We ran PBEsol ΔSCF on r2SCAN+rVV10 geometries on a surface O atom (bonded to Ir, and to C and Al of the adsorbate; 0.9 Å above the adsorbate-free surface's top heavy atom) beside reacted AlHMe2 (split into CH3Al (on Ir and O), H (on Ir) and CH3 (on O)) on Ir(111) with one fcc-bound O atom per four top-layer Ir atoms (2×2 periodicity) (0.98 nm⁻² coverage) (remark: its lab check passed, but had no case like this; other products may be lower) and found that its E_B(O 1s) (E_F = 0, calibrated to one experimental line) is 531.31 eV.
When a surface O atom (bonded to 3 Hf, and to Hf of the adsorbate; 1.3 Å below the adsorbate-free surface's top heavy atom) beside the adsorbed product of the step O-Hf(NMe2)3* → O-HfH(NMe2)2* + MeN=CH2 (earlier: Hf(NMe2)4 binds at O-H and loses NMe2 as HNMe2) on hydroxylated (-111) face of monoclinic-phase HfO2 bearing 2.3 terminal and 2.3 bridging OH groups per square nanometer (0.76 nm⁻² coverage) is calculated with HSE06 ΔSCF on r2SCAN+rVV10 geometries (remark: its lab check passed, but had no case like this; the product may have lower forms), the oxygen 1s ionisation energy referred to the adsorbate-free surface's vacuum level after calibration against a single measured line is 535.23 eV and the O 1s core-level shift with respect to the substrate line is 0.03 eV.
When an O atom (in H3O3Si; bonded to O and Si) of the adsorbed product of the step O-SiH3* + O3 → O-SiH2(OOOH)* (earlier: SiH3(NiPr2) binds at O-H and loses NiPr2 as HNiPr2) on α-cristobalite SiO2(101) surface with 4.9 single silanol groups per nm² (0.61 nm⁻² coverage) is calculated with r2SCAN ΔSCF on r2SCAN+rVV10 geometries (remark: its lab check passed, but had no case like this; the product may have lower forms), the oxygen 1s ionisation energy referred to the adsorbate-free surface's vacuum level after calibration against a single measured line is 538.82 eV, the O 1s core-level shift with respect to the substrate line is 0.85 eV, the O 1s core-level shift excluding final-state screening, relative to the same line of the substrate is 1.17 eV and the screening component of the substrate-referenced oxygen 1s binding-energy shift is -0.32 eV.
When an O atom (in C5O5W; bonded to C; one of 2 alike) of the adsorbed product of the step W(CO)6 → W(CO)5* + CO* on uncovered (110) face of molybdenum (0.89 nm⁻² coverage) is calculated with PBEsol ΔSCF on r2SCAN+rVV10 geometries (remark: its lab check passed, but had no case like this; the product may have lower forms), the E_B(O 1s) (E_F = 0, calibrated to one experimental line) is 532.45 eV.
When an O atom (bonded to O, and to N of the surface) of intact adsorbed O3 on amorphous Si3N4 surface with 4.3 NH2 and 4.3 NH groups per nm² (0.86 nm⁻² coverage) is calculated with r2SCAN ΔSCF on r2SCAN+rVV10 geometries (remark: its lab check passed, but had no case like this; one small patch, and a learned potential made the glass; the surface is metastable, as it has a lower form; at best metastable, as a reacted form is lower; less sure, as electrons probably drifted into a level that the hole pulls down), the oxygen 1s ionisation energy referred to the adsorbate-free surface's vacuum level after calibration against a single measured line is 537.30 eV.
When an O atom (in H2O, which has no bond to the surface; bonded to 2 H; donating an H bond to Cl) of reacted H2O2 (split into H2O (with no bond to the surface) and O (on Si)) on Cl–Si(100)(2×1) with one Si–Cl bond per dimer atom (0.85 nm⁻² coverage) is calculated with HSE06 ΔSCF on r2SCAN+rVV10 geometries (remark: other products may be lower), the oxygen 1s ionisation energy referred to the adsorbate-free surface's vacuum level after calibration against a single measured line is 538.10 eV.
When a surface O atom (bonded to Ga, Zn and In, and to Si of the adsorbate; 1.8 Å below the adsorbate-free surface's top heavy atom) beside intact adsorbed SiF4 on InGaZnO4 (amorphous, bare surface) (0.86 nm⁻² coverage) is calculated with HSE06 ΔSCF on r2SCAN+rVV10 geometries (remark: its lab check passed, but had no case like this; one small patch, and a learned potential made the glass), the oxygen 1s ionisation energy referred to the adsorbate-free surface's vacuum level after calibration against a single measured line is 536.95 eV and the O 1s core-level shift with respect to the substrate line is 0.90 eV.
When the bixbyite-phase Y2O3 (111) surface after fluorination (9.3 × 10¹⁴ F atoms/cm²) is calculated with HSE06 ΔSCF on r2SCAN+rVV10 geometries (remark: its lab check passed, but had no case like this; one of several forms of this termination), the E_B(O 1s) (interior site ~4 Å deep, E_vac = 0, calibrated to one experimental line) is 533.79 eV.
We ran HSE06 ΔSCF on r2SCAN+rVV10 geometries on a surface O atom (bonded to 2 H and 2 Al; donating 2 H bonds to O; level with the adsorbate-free surface's top heavy atom) beside intact adsorbed CF3COOH on hydroxylated (0001) surface of α-Al2O3 with a bridging OH density of 15.3 nm⁻² (0.73 nm⁻² coverage) (remark: its lab check passed, but had no case like this; partly dissociated, with a bond stretched by over 18%) and found that its oxygen 1s ionisation energy referred to the adsorbate-free surface's vacuum level after calibration against a single measured line is 536.53 eV and its O 1s core-level shift with respect to the substrate line is 2.37 eV.
We ran HSE06 ΔSCF on r2SCAN+rVV10 geometries on a surface O atom (bonded to H and Zn, and to Hf of the adsorbate; donating an H bond to O; 0.5 Å above the adsorbate-free surface's top heavy atom) beside the adsorbed product of the step O-H* + Hf(NMe2)4 → O-Hf(NMe2)3* + HNMe2 on (0001) face of wurtzite-structure ZnO after hydroxylation, carrying 5.6 OH bridges per nm² (0.92 nm⁻² coverage) (remark: its lab check passed, but had no case like this; the slab has an unscreened polarization field; the slab's own field lowers the top's lines by roughly 0.2 eV against the substrate's; the product may have lower forms) and found that its oxygen 1s ionisation energy referred to the adsorbate-free surface's vacuum level after calibration against a single measured line is 534.25 eV and its O 1s core-level shift with respect to the substrate line is 1.14 eV.
When an O atom (bonded to H and C, and to Zr of the surface; donating an H bond to O) of intact adsorbed iPrOH on hydroxyl-covered monoclinic ZrO2(-111) with a bridging OH density of 4.5 × 10¹⁴ cm⁻² (0.75 nm⁻² coverage) is calculated with HSE06 ΔSCF on r2SCAN+rVV10 geometries (remark: its lab check passed, but had no case like this; a bond of the surface opens), the oxygen 1s ionisation energy referred to the adsorbate-free surface's vacuum level after calibration against a single measured line is 537.05 eV and the O 1s core-level shift with respect to the substrate line is 2.41 eV.
We ran r2SCAN ΔSCF on r2SCAN+rVV10 geometries on a surface O atom (bonded to 3 Ti, and to Hf of the adsorbate; 0.2 Å above the adsorbate-free surface's top heavy atom) beside intact adsorbed HfBr4 on O-terminated TiN(111) (1 ML of O on the sites of the next N layer, with H on one third of the O atoms) (1.08 nm⁻² coverage) (remark: its lab check passed, but had no case like this; an idealized termination) and found that its E_B(O 1s) (E_F = 0, calibrated to one experimental line) is 531.40 eV.
We ran RPBE ΔSCF on r2SCAN+rVV10 geometries on an O atom (bonded to H and C, and to Ru of the surface; donating an H bond to O) of intact adsorbed hexafluoroacetylacetone (enol) on uncovered (0001) face of ruthenium (0.99 nm⁻² coverage) (remark: its lab check passed, but had no case like this) and found that its E_B(O 1s) (E_F = 0, calibrated to one experimental line) is 532.33 eV.
When a surface O atom (bonded to H and 3 Mg; level with the surface's top heavy atom; one of 12 alike) of MgO(111) after surface hydroxylation, with 13.1 OH/nm² in bridging positions is calculated with r2SCAN ΔSCF on r2SCAN+rVV10 geometries, the O 1s CEBE (vs. vacuum, calibrated to one measured line) is 534.41 eV, the O 1s core-level shift with respect to the substrate line is 2.18 eV, the O 1s core-level shift excluding final-state screening, relative to the same line of the substrate is 1.09 eV and the screening component of the substrate-referenced oxygen 1s binding-energy shift is 1.09 eV.
We ran PBEsol ΔSCF on r2SCAN geometries on an O atom (bonded to 1 Al at 1.77 Å and 2 Hf at 2.12 to 2.16 Å; bonded to the added Al; 2.1 Å into the amorphous HfO2 from the electrode's outer plane) at Al on Ti's site (0.9 Å outside the electrode's outer plane) in a stack of amorphous HfO2 sandwiched between TiN(001) electrodes with 5.2 additional O atoms/nm² (remark: atoms' shifts narrowly missed their lab check; one small model of the interface; the stack has a lower, rebuilt form; includes a wider rearrangement of the stack; atoms move off their sites; the oxide's binding energies are probably too high) and found that its E_B(O 1s) relative to E_F, calibrated to one measured peak is 530.14 eV.
We ran r2SCAN ΔSCF on r2SCAN+rVV10 geometries on a surface O atom (bonded to H and 3 La, and to Hf of the adsorbate; donating an H bond to N; 0.1 Å below the adsorbate-free surface's top heavy atom) beside the adsorbed product of the step O-H* + Hf(NMe2)4 → O-Hf(NMe2)3* + HNMe2 on hydroxylated hexagonal La2O3(0001) surface at a coverage of 10.0 OH nm⁻² (0.83 nm⁻² coverage) (remark: its lab check passed, but had no case like this; one of several forms of this termination; the surface is metastable, as it has a lower form; the product may have lower forms; a little less sure, as it converged slowly) and found that its oxygen 1s ionisation energy referred to the adsorbate-free surface's vacuum level after calibration against a single measured line is 534.22 eV.
We ran PBEsol ΔSCF on r2SCAN+rVV10 geometries on an O atom (bonded to 2 Ta of the surface; one of 2 alike) of reacted O3 (split into 3 × O (on Ta)) on distorted, bare (100) slab of cubic TaN (0.65 nm⁻² coverage) (remark: its lab check passed, but had no case like this; the thin slab distorts; the surface is metastable, as it has a lower form; the slab is probably too thin, so it may be 0.4 eV off; other products may be lower) and found that its E_B(O 1s) (E_F = 0, calibrated to one experimental line) is 530.26 eV.
When an O atom (bonded to C, and to Cu of the surface) of intact adsorbed acetone on uncovered (111) face of copper (1.14 nm⁻² coverage) is calculated with RPBE ΔSCF on r2SCAN+rVV10 geometries, the E_B(O 1s) (E_F = 0, calibrated to one experimental line) is 531.72 eV.
We ran PBEsol ΔSCF on HSE06 geometries on the mean line of the regular O atoms inside the amorphous SiO2 in a stack of amorphous ZrO2 on amorphous SiO2 (remark: one small model of the interface; includes this model's interface dipole) and found that its O 1s core-level binding energy referenced to the a-ZrO2 VBM (calibrated against one experimental line) is 530.33 eV.
When an O atom (bonded to O, and to Ti of the surface) of intact adsorbed O2 on bare C54-TiSi2(001) (coverage 0.64 per nm²) is calculated with PBEsol ΔSCF on r2SCAN+rVV10 geometries (remark: its lab check passed, but had no case like this; the thin slab distorts; the surface is metastable, as it has a lower form; at best metastable, as a reacted form is lower), the E_B(O 1s) (E_F = 0, calibrated to one experimental line) is 531.31 eV.